Crystal & Symmetry & System & Theory & Mean outward shift of the defect site's first shell of neighbours [Å] & Largest shift of a host atom [Å] \\
\hline
Te$_2$Se & R3m, no. 160 & neutral antisite Se on the Te sublattice (Se$_{Te}$) (3-fold site), 48-atom cell & r2SCAN+D3(BJ) & -0.026 & 0.063 \\
InCu$_3$Ag & P$\bar{1}$, no. 2 & neutral antisite In on the Cu sublattice (In$_{Cu}$) (site 4 of 4), 30-atom cell & r2SCAN & 0.090 & 0.174 \\
SnCdSiO$_5$ & C2/c, no. 15 & neutral vacant Si site (Va$_{Si}$), 48-atom cell & HSE06 & -0.053 & 0.749 \\
Nb2MoVS8 & Pmm2 & neutral S vacancy (next to 1 Mo and 2 Nb), 24-atom cell & r2SCAN+D3(BJ) & 0.033 & 0.110 \\
AlAu$_8$Pd$_2$ & P$\bar{1}$, no. 2 & neutral vacant Au site (Va$_{Au}$) (site 1 of 4), 33-atom cell & r2SCAN & -0.065 & 0.148 \\
ZnMgSeTe & R3m, no. 160 & neutral vacant Te site (Va$_{Te}$), 28-atom cell & r2SCAN & -0.280 & 0.591 \\
La6Rh2CoPt & R3 & neutral Rh vacancy (next to 1 Co and 6 La), 30-atom cell & r2SCAN & 0.056 & 0.106 \\
Zr6AuSn & Pm-3 & neutral Zr vacancy, 32-atom cell & r2SCAN & -0.020 & 0.235 \\
Zr4NbCN4 & R3m & neutral N vacancy (site 1 of 4), 30-atom cell & r2SCAN & 0.071 & 0.087 \\
AuCaBa$_2$ & R3m, no. 160 & neutral vacant Ba site (Va$_{Ba}$) (12-fold site), 28-atom cell & r2SCAN & 0.004 & 0.054 \\
Zr7C2N5 & C2/m & neutral N-on-C antisite, 42-atom cell & r2SCAN & 0.009 & 0.030 \\
VTi$_4$O$_8$ & C2/m, no. 12 & neutral vacant Ti site (Va$_{Ti}$) (site 3 of 3), 26-atom cell & r2SCAN & 0.092 & 0.399 \\
AlAuNiZr & P$\bar{6}$m2, no. 187 & neutral vacant Zr site (Va$_{Zr}$) (8-fold site), 32-atom cell & r2SCAN & 0.019 & 0.076 \\
CuSnAsS4 & Imma & neutral Cu-on-Sn antisite, 28-atom cell & r2SCAN & -0.110 & 0.196 \\
ZrIr & P21/m & neutral Zr-on-Ir antisite (14-fold site), 32-atom cell & r2SCAN & 0.021 & 0.205 \\
GaRh$_2$LaGe & I4mm, no. 107 & neutral antisite Ga on the Ge sublattice (Ga$_{Ge}$), 25-atom cell & r2SCAN & 0.019 & 0.026 \\
In$_4$Pd$_4$Mg$_5$ & P$\bar{1}$, no. 2 & neutral vacant Mg site (Va$_{Mg}$) (site 1 of 2), 26-atom cell & r2SCAN & -0.039 & 1.534 \\
HgSnCs$_2$Br$_6$ & Fm$\bar{3}$m, no. 225 & neutral vacant Cs site (Va$_{Cs}$), 40-atom cell & r2SCAN & 0.099 & 0.127 \\
NbGe$_2$ & P6$_4$22, no. 181 & neutral antisite Ge on the Nb sublattice (Ge$_{Nb}$), 27-atom cell & r2SCAN & 0.057 & 0.257 \\
pyrite-type RuSe$_2$ & - & neutral antisite Ru on the Se sublattice (Ru$_{Se}$), 24-atom cell & r2SCAN & -0.044 & 0.057 \\
Pb7Bi4Se13 & P-1 & neutral Se-on-Bi antisite (site 1 of 2), 48-atom cell & r2SCAN & 0.026 & 0.316 \\
G-phase Al$_{16}$Ni$_7$Ti$_6$ & - & neutral vacant Ti site (Va$_{Ti}$), 29-atom cell & r2SCAN & -0.015 & 0.258 \\
SnNb$_{14}$Ta & P4/mmm, no. 123 & neutral vacant Nb site (Va$_{Nb}$) (site 4 of 5), 32-atom cell & r2SCAN & -0.136 & 0.168 \\
Ge$_8$SSe$_3$Te$_4$ & Pm, no. 6 & neutral vacant Ge site (Va$_{Ge}$) (site 5 of 8), 32-atom cell & r2SCAN+rVV10 & 0.235 & 0.406 \\
Ni$_3$Mg$_2$B & R$\bar{3}$m, no. 166 & neutral vacant Ni site (Va$_{Ni}$), 24-atom cell & r2SCAN & -0.004 & 0.133 \\
Al$_3$Sc$_9$N$_2$ & P$\bar{3}$m1, no. 164 & neutral vacant N site (Va$_{N}$), 28-atom cell & r2SCAN & 0.041 & 0.044 \\
AuFe$_2$Hf$_5$ & I4/mcm, no. 140 & neutral vacant Hf site (Va$_{Hf}$) (14-fold site), 32-atom cell & r2SCAN & -0.040 & 0.142 \\
TaGaO$_4$ & Pnc2, no. 30 & neutral vacant Ta site (Va$_{Ta}$), 24-atom cell & r2SCAN & 0.107 & 0.184 \\
YMnSi & Pnma & neutral Mn vacancy, 24-atom cell & r2SCAN & 0.096 & 0.235 \\
Sr2PdZn & R3m & neutral Zn-on-Pd antisite, 28-atom cell & r2SCAN & -0.015 & 0.055 \\
PtSn$_3$S$_7$Te & R3m, no. 160 & neutral antisite S on the Sn sublattice (S$_{Sn}$), 24-atom cell & HSE06 & 0.011 & 0.461 \\
AuNbHf & P4/nmm, no. 129 & neutral antisite Hf on the Nb sublattice (Hf$_{Nb}$), 24-atom cell & r2SCAN & 0.023 & 0.064 \\